{"formula": "zinc-blende InP", "sg": "F-43m", "case": "Ge on P's site, charge -1, no free-carrier scattering, 1e20 defects/cm³, 300 K, relaxation-time approximation", "xc": "PBEsol (partly with r2SCAN force constants) + T-matrix and Boltzmann transport", "remark": "the same calculation in r2SCAN missed its lab check on dopants that give free carriers; the defect's scattering is probably a little low", "phonon frequency at 50% cumulative lattice thermal conductivity [THz]": 1.2, "phonon mean free path at 50% cumulative thermal conductivity [nm]": 390}
{"formula": "NiSi2", "sg": "Fm-3m", "case": "interstitial Si, having pushed one Ni off its site", "xc": "r2SCAN + dilute-defect thermodynamics", "remark": "not checked against measurements; the real crystal may never be dilute in its defects", "E_f,eff (low T, stoichiometric composition) [eV]": 4.07}
{"formula": "gaseous S(O)H⁻", "case": "singlet, anion of: hydridooxosulfur", "xc": "ωB97X-D3(BJ)", "ZPVE [eV]": 0.268}
{"formula": "gaseous S(O)H2⁺", "case": "doublet, cation of: dihydridooxosulfur", "xc": "ωB97X-D3(BJ)", "vibrational wavenumber in the harmonic approximation (mode 1 out of 6, lowest first) [1/cm]": 669, "vibrational wavenumber in the harmonic approximation (mode 2 out of 6, lowest first) [1/cm]": 934, "vibrational wavenumber in the harmonic approximation (mode 3 out of 6, lowest first) [1/cm]": 1066, "vibrational wavenumber in the harmonic approximation (mode 4 out of 6, lowest first) [1/cm]": 1228, "vibrational wavenumber in the harmonic approximation (mode 5 out of 6, lowest first) [1/cm]": 2551, "vibrational wavenumber in the harmonic approximation (mode 6 out of 6, lowest first) [1/cm]": 2592}
{"formula": "bare TiN(100)", "case": "MoO2Cl2 adsorbed on a full inhibitor layer of pivalic acid (bound by tBuCOOH → C5H9O2* + ½ H2; 3.9 per nm²), 1.78 nm² cell", "xc": "transition-state theory on r2SCAN+rVV10", "remark": "not checked against measurements; the adsorbed precursor is ionized, so this holds only at about one per cell; the reference layer relaxed to a lower form; with estimated vibrations", "Arrhenius activation energy of molecular desorption at 400 °C [eV]": 0.52, "log10 of the prefactor of molecular desorption in s⁻¹ at 400 °C": 16.4, "lg(k_des/s⁻¹), molecular desorption, T = 250 °C": 11.4, "lg(k_des/s⁻¹), molecular desorption, T = 400 °C": 12.6}
{"formula": "graphite cut parallel to the (0001) plane", "case": "one impact of a neutral 42 eV Ar atom, normal impact, aim point at in-plane distances of 0.08 and 1.36 Å from two outermost-layer C atoms, sample at 0 K, depths referenced to the topmost host atom, negative outward", "xc": "r2SCAN molecular dynamics", "remark": "one trajectory, not a mean", "projectile kinetic energy at 50 fs [eV]": 0.08, "projectile kinetic energy at 83 fs [eV]": 3.88, "projectile kinetic energy at 96.4 fs [eV]": 6.18, "projectile kinetic energy at 107.9 fs [eV]": 6.55, "projectile kinetic energy at 118.8 fs [eV]": 6.60, "projectile kinetic energy at 130.6 fs [eV]": 6.59}
{"formula": "single ruthenium adatom at an A-type step, with its square microfacet, on Rh(111)", "xc": "transition-state theory on PBEsol", "remark": "the same calculation in r2SCAN+rVV10 missed its lab check on barriers; functionals disagree on its spin", "terrace hopping rate per path at 25 °C [s⁻¹]": 6.9e+07, "terrace hopping rate per path at 100 °C [s⁻¹]": 6.2e+08, "terrace hopping rate per path at 250 °C [s⁻¹]": 7.7e+09, "terrace hopping rate per path at 400 °C [s⁻¹]": 3.1e+10}
{"formula": "aqueous-phase [MoO₂(C₆H₆O₇)(OH)]−", "case": "distorted octahedral, singlet, ligand bound by 1 alcohol O and 2 carboxyl O, protonated at carboxyl O ×2; ligand, in any protonation state: citrate", "xc": "B3LYP-D4/C-PCM with no outer waters", "d(O–H) of the most positively charged hydrogen [Å]": 0.978, "zero-point energy [kJ mol⁻¹]": 394.0, "coordination number of the Mo center": 6}
{"formula": "alpha-Ti", "sg": "P63/mmc", "case": "W migration by the vacancy mechanism, path: the lowest for long-range travel within one plane, on Ti's site, paired with a vacancy of Ti", "xc": "GGA-PBEsol", "remark": "a rival form or path lies close; this method missed its lab check", "Em(ΔV/V0 = -1.5%, hydrostatic strain) [eV]": 0.486, "Em(ΔV/V0 = +1.5%, hydrostatic strain) [eV]": 0.529, "migration barrier Em (ε_biaxial = -2%, (001) plane) [eV]": 0.536, "migration barrier Em (ε_biaxial = +2%, (001) plane) [eV]": 0.474, "Em under [100] uniaxial stress at -1% strain (most favourable orientation) [eV]": 0.474, "Em under [100] uniaxial stress at +1% strain (most favourable orientation) [eV]": 0.499}
{"formula": "3-layer WSe₂ slab with the stacking sequence AbA BcB CaC", "case": "site order bottom to top, uppercase = anion, symmetric double-gate doping, Tel = 300 K, fixed ions", "xc": "r2SCAN+rVV10", "remark": "not checked against measurements; rough if the carriers fill a light pocket", "Fermi level relative to the valence band maximum at a hole density of 3×10¹³ cm⁻² [meV]": -70, "Fermi level relative to the valence band maximum at a hole density of 1×10¹³ cm⁻² [meV]": -12, "Fermi level relative to the valence band maximum at a hole density of 0.3×10¹³ cm⁻² [meV]": 29, "Fermi level relative to the conduction band minimum at an electron density of 0.3×10¹³ cm⁻² [meV]": -68, "Fermi level relative to the conduction band minimum at an electron density of 1×10¹³ cm⁻² [meV]": -34, "Fermi level relative to the conduction band minimum at an electron density of 3×10¹³ cm⁻² [meV]": -1}
{"formula": "isolated slab of 5 cation layers cleaved from bulk Fm-3m fluorite CeO₂ parallel to (111)", "case": "adsorbate density 1 H₂O/51 Å² on each face", "xc": "r2SCAN+rVV10", "remark": "not checked against measurements; sensitive to the arrangement of H", "absolute difference in E_vac between the top and bottom surfaces [eV]": 0.01, "change in ionization potential relative to the bare film (from the bulk VBM, averaged over both surfaces) [eV]": 0.05}
{"formula": "4H-carborundum", "case": "copper at the silicon position (Cu_Si), 4H, Si(h) site, neutral charge state, 3 unpaired electrons, directionally averaged", "xc": "HSE06 (partly with r2SCAN force constants) + T-matrix and Boltzmann transport", "remark": "the same calculation in r2SCAN missed its lab check; leaves out scattering by the defect's spin or reorientation; from a small supercell, whose images affect the defect strongly", "lattice thermal conductivity κL (300 K, 1e17 defects/cm³) [W m-1 K-1]": 469, "lattice thermal conductivity at 300 K for a defect concentration of 1 × 10¹⁸ cm⁻³ [W m-1 K-1]": 447, "lattice heat conductivity for 1 × 10¹⁹ defects per cubic centimeter at 300 K [W m-1 K-1]": 361, "lattice contribution to the thermal conductivity at 300 K with 1 × 10²⁰ defects per cm³ [W m-1 K-1]": 203}
{"formula": "*CHCCCH → *CHCCC + *H over Mo(110)", "xc": "harmonic transition-state theory on r2SCAN+rVV10//rev-vdW-DF2", "remark": "the same calculation in rev-vdW-DF2 missed its lab check on barriers", "log₁₀ of the forward rate constant kf (s⁻¹) at 200 °C": 4.9, "log₁₀ of the forward rate constant kf (s⁻¹) at 300 °C": 6.4, "log₁₀ of the forward rate constant kf (s⁻¹) at 400 °C": 7.4, "log10(k_rev/s⁻¹) at 300 °C, per site at unit coverages": 3.4, "log10 of the reactive sticking coefficient at 300 °C": 0.0}
{"formula": "a free-standing (101) film of 6 cation layers cut from tetragonal (P42/nmc) HfO2", "case": "indexed on a 3.6 × 3.6 × 5.2 Å cell, bare, doped with 2 Lu for Hf and 1 O vacancy per 45 Å² cell, dopants in the outermost cation layer", "xc": "one-shot HSE06 on r2SCAN+rVV10 orbitals and geometries", "remark": "not checked against measurements; the doped film is only metastable; the k-mesh can miss a band edge; 4f levels left out", "ionization potential (IP) at the face nearest the dopants [eV]": 7.77, "IP (far surface) [eV]": 7.69, "electron affinity (EA) at the face closest to the dopants [eV]": 2.19, "electron affinity χ on the far side of the film [eV]": 2.11, "calculated E_gap (counting any surface states) [eV]": 5.58}
{"formula": "N_O in a-InGaZnO₄", "case": "fourfold O site in the pristine host, with Ga at 1.89 Å, Zn at 2.07 and 2.15 Å, and In at 2.13 Å", "xc": "HSE06 (relaxed in HSE06)", "remark": "a learned potential made the glass; not checked against measurements, and a related check on crystals missed; the RPA puts such levels lower in energy; one site in one model", "(+1/-1) defect level below the bottom of the conduction band [eV]": 0.65}
{"formula": "MoO2Cl2 adsorbed on fluorinated wurtzite ZnO(10-10), with 11.9 F per nm²", "case": "coverage 0.75 per nm², intact", "xc": "HSE06-D3//r2SCAN+rVV10", "remark": "not checked against measurements; partly dissociated, with a bond stretched by over 18%; the surface is metastable, as it has a lower form; at best metastable, as a reacted form is lower in r2SCAN+rVV10; a bond of the surface opens", "E_slab+ads − E_slab − E_ads,free [eV]": -1.13}
{"formula": "reaction N2* → 2 N* on Si-terminated HfSi(210) (axes b < c < a)", "xc": "optB88-vdW//rev-vdW-DF2", "remark": "not checked against measurements", "ΔE_rxn (species adsorbed separately) [eV]": -2.00}
{"formula": "amorphous Al₂O₃ surface with an OH density of 7.2 nm⁻²", "case": "reaction SiPh(OMe)3 → SiPh(OMe)2* + OMe* (SiPh(OMe)3 = trimethoxy(phenyl)silane), 10 Pa gas pressure, 2.22 nm² cell", "xc": "transition-state theory on r2SCAN+rVV10", "remark": "this method missed its lab check on sticking probabilities; one patch of a glass that a learned potential made; the slab has a lower form; with estimated vibrations", "log10 of the pre-exponential factor for the reaction from the adsorbed state in s⁻¹ at 250 °C": 13.1, "log10 of the surface reaction rate constant relative to the adsorbed state, k in s⁻¹, T = 250 °C": 2.2}
{"formula": "wurtzite AlN alloyed with Sc at 8.33% of the cation sites", "case": "(0001) film, 0% biaxial strain, one Al₄₄Sc₄N₄₈ SQS", "xc": "DFT-LDA", "remark": "not checked against measurements", "a [Å]": 3.125, "c-axis lattice parameter [Å]": 4.951}
{"formula": "pristine W(110)", "case": "NH3 adsorbed on a full inhibitor layer of (dimethylamino)trimethylsilane (bound by SiMe3(NMe2) → SiC5H14N* + ½ H2; 2.0 per nm²), slab cell with a surface area of 1.48 nm²", "xc": "r2SCAN+rVV10", "remark": "includes a rearrangement of the surface", "μ_cell(after adsorption) − μ_cell(before adsorption), positive for the positive end outward [e Å]": 0.06, "work function change upon adsorption [eV]": -0.07, "ZPVE contribution to the adsorption energy [eV]": 0.10, "ΔS_ads (harmonic, 250 °C, 1 bar) [J/(mol K)]": -150}
{"formula": "solid Ga2(OSiMe3)2Cl4", "case": "molecular crystal, space group P21/c, 2 formula units per primitive cell, hypothetical packing copied from the Al analogue", "xc": "r2SCAN+rVV10//rev-vdW-DF2", "remark": "the same calculation in rev-vdW-DF2 missed its lab check on differences between like compounds; melting and decomposition are ignored", "log10(p_vap/Pa) at 25 °C": -0.4, "log10(p_vap/Pa) at 75 °C": 2.2, "log10(p_vap/Pa) at 125 °C": 4.0, "T_sub(P_vap = 1 Torr) [K]": 348}
{"formula": "β-Si3N4(0001) with 6.0 NH2 and 6.0 NH per nm²", "case": "loss peak (mostly the N-H stretch of hydrogen-bonded NH2 bonded to two Si) in the infrared difference spectrum (after less before, reacting groups only, field normal to the surface, 20 cm-1 line width) of the step N-MoF5* + NH3 → N-MoF4(NH2)* + HF (earlier: MoF6 binds at N-H and loses F as HF; one surface proton had also moved), 1.5 nm² cell", "xc": "r2SCAN+rVV10", "remark": "such values missed their lab check in r2SCAN+rVV10; the product may have lower forms", "harm. freq. [1/cm]": 3002}
{"formula": "the aqueous cleavage of the Ge-Ge bond of Ge(GeH3)2(OH)-GeH3 (a cluster model of germanium) by OH⁻", "case": "3 further explicit waters, etchant at 1 mol/L, associative path", "xc": "r2SCAN-D4/SMD//B3LYP-D4", "remark": "this method missed its lab check", "relative Gibbs energy of the pre-reactive complex (25 °C, separated reactants as zero) [kJ mol⁻¹]": 4.5, "Gibbs free energy of the first transition state (Ge-O bond formation and H transfer) relative to the separated reactants at 25 °C [kJ mol⁻¹]": 29.1, "free energy of intermediate 1 (adduct) at 25 °C with respect to the separated reactants [kJ mol⁻¹]": 32.0, "relative Gibbs energy of TS2 (Ge-Ge cleavage, 25 °C, separated reactants = 0) [kJ mol⁻¹]": 64.8, "ΔG of the second intermediate vs. separated reactants (bond broken, new group bound to the center, 25 °C) [kJ mol⁻¹]": 52.2, "ΔG(separated reactants → H-transfer TS3) at 25 °C [kJ mol⁻¹]": 69.0}
{"formula": "electron-attachment-induced fragmentation of vapor-phase TaO₂F into TaOF⁻ and neutral O", "xc": "B2GP-PLYP-D3(BJ)//ωB97X-D3(BJ)", "remark": "not checked against measurements", "reaction threshold energy from thermochemistry at 0 K [eV]": 5.28}
{"formula": "Al₂SiO₅ glass", "case": "reaction Si-O + H2O → Si-OH + H-O of one molecule with one Si-O bond, single reaction site chosen for low E_product, 1.61 Å bond, first shell of attacked Si: 4 O, of leaving O: 1 Si and 1 Al, θ(Si–O–Al) = 113°", "xc": "r2SCAN on r2SCAN+rVV10 geometries", "remark": "barely checked against measurements; a learned potential made the glass; other bonds change too; probably about 0.2 eV too low, to judge by coupled cluster on molecules; the search is unsure in glasses with a metal; the highest of 2 saddles; includes the molecule's move from another atom, where it may react more easily; a higher saddle may lie on the way", "activation energy relative to the molecule's lowest-energy state next to the bond [eV]": 2.00}
{"formula": "vacuum-separated ZrO₂ (100) slab containing 6 cation planes and constructed from the non-centrosymmetric orthorhombic structure (space group Pca2_1)", "case": "polar axis along c, under -3% biaxial strain, clean surfaces", "xc": "r2SCAN+rVV10", "remark": "not checked against measurements", "normal stress along the film's 4.91 Å in-plane cell edge for bulk material under identical strain (compression negative) [GPa]": -11.26, "in-plane stress perpendicular to the 4.91 Å cell edge in the bulk crystal at the same strain (tensile positive) [GPa]": -11.25, "magnitude of the in-plane shear component of the bulk stress tensor at the same strain (x along the 4.91 Å cell vector) [GPa]": 0.02, "surface stress f along the 4.91 Å cell axis (f > 0 for tension) [N/m]": -0.10, "tension-positive surface stress at right angles to the cell's 4.91 Å side [N/m]": -0.62, "magnitude of the shear component of the surface stress along the 4.91 Å axis [N/m]": 4.83}
{"formula": "the reaction Co(CO)3(NO)(g) + 2 SiH3CH3(g) → CoSi2(s) + 3 CO(g) + 2 H2(g) + NO(g) + 2 CH4(g)", "xc": "r2SCAN+rVV10//rev-vdW-DF2", "remark": "this method missed its lab check, putting depositions too far uphill", "ΔE_elec of reaction [eV]": 1.47, "Gibbs reaction energy at 200 °C, all gases at 1 bar each [eV]": -1.55, "Gibbs reaction energy at 300 °C, all gases at 1 bar each [eV]": -2.14, "Gibbs reaction energy at 400 °C, all gases at 1 bar each [eV]": -2.73}
{"formula": "amorphous In-Zn oxide (In:Zn = 2:1)", "case": "In atom (neighbours O at 2.07, 2.13, 2.20 and 2.41 Å; nearest metal In at 3.06 Å; 1.82 Å from the defect) with the most spin in its sphere at an O vacancy (charge +1; the missing O was bonded to 3 In and 1 Zn; nearest metals In at 1.8 Å, In at 2.2 Å, Zn at 2.2 Å, In at 2.8 Å and In at 3.6 Å)", "xc": "r²SCAN", "remark": "not checked against measurements; a learned potential made the glass; it may ionize in a larger cell; this method's Ga and In couplings were 30 to 70% too small in two measured radicals; the isotropic part lacks core polarization; this form is never the stable one in HSE06", "isotropic hyperfine parameter a for In-115 [MHz]": 3622, "principal ¹¹⁵In hyperfine coupling constant of least magnitude [MHz]": 3559, "A_mid(¹¹⁵In) (hyperfine principal value of intermediate magnitude) [MHz]": 3563, "¹¹⁵In hyperfine coupling tensor principal component (largest in magnitude) [MHz]": 3744}
{"formula": "*CH₂C → *CHC + *H over Pt(111)", "xc": "optB88-vdW//rev-vdW-DF2", "remark": "not checked against measurements", "ΔE_rxn (species adsorbed separately) [eV]": 1.00}
{"formula": "trinickel aluminide", "sg": "Pm-3m", "case": "F bound to the Ni vacancy, F coordination: 1 Al + 2 Ni", "xc": "r²SCAN", "remark": "not checked against measurements; run without spin, though r2SCAN would give the crystal moments", "ZPE-uncorrected E_bind(F_i–vacancy) with attraction taken as positive [eV]": 2.43, "Eb of interstitial F to the vacancy (with ZPE, Eb > 0 for attraction) [eV]": 2.47}
{"formula": "periclase (magnesium monoxide)", "case": "nitrogen at the oxygen position (N_O), charge +2, spin 1/2, about C2v symmetry, nucleus: N with 1 O at 1.46 Å and 4 Mg at 1.98 to 2.33 Å, part of the defect and with the most spin", "xc": "PBEsol on HSE06 geometries", "remark": "this charge is never the stable one", "¹⁴N Fermi contact hyperfine constant [MHz]": 15.3, "¹⁴N anisotropic hyperfine constant b (A∥ = a + 2b) [MHz]": 33.0, "CQ(¹⁴N) [MHz]": -8.13, "atomic spin population (Voronoi partitioning) [electrons]": 0.638}
{"formula": "gas-phase dissociation Zn(CH2tBu)Cl⁺ → Zn(CH2tBu) + Cl⁺", "xc": "ωB97M-V//ωB97X-D3(BJ)", "remark": "not checked against measurements", "dissociation energy D_0 [eV]": 8.42}